DFT results

hexagonal gallium(III) nitride, gold interstitial, charge +2, spin 1/2, about Cs symmetry, nucleus: Ga with 4 N at 1.90 to 2.01 Å and 1 Ga at 2.73 Å, 5.69 Å from the atom with the most spin; r2SCAN on HSE06 geometries (remark: the sign means little, as η is near 1); ⁶⁹Ga nuclear quadrupole coupling eQV_zz/h: -30.5 MHz